{"compound": "CaCl₂", "space_group": "P4₂/mnm", "experiment": "CaCl2 (Pnnm): formation enthalpy = -795.4 kJ/mol (298 K)", "method": "r2SCAN", "formation energy from the elements [eV atom⁻¹]": -2.72}
{"compound": "GaInTe₂", "space_group": "P3m1", "method": "r2SCAN", "remark": "doubtful: it includes the strain energy of another functional's geometry", "formation energy from the elements [eV atom⁻¹]": -0.43}
{"compound": "CdCu₂GeSSe₃", "space_group": "Cm", "system": "at 2 GPa", "method": "HSE06", "calculated E_g^dir [eV]": 1.163}
{"compound": "SbSc", "space_group": "P6₃/mmc", "system": "at 2 GPa", "method": "HSE06", "DOS near E_F (about ±0.2 eV) [states/eV per atom]": 0.149}